Within AM05, ordered Ge<sub>0.1875</sub>Si<sub>0.8125</sub> (Cm) (+2% uniaxial strain along [100]) is found to have a hole mass (harmonic mean over directions) of 0.173 m_e.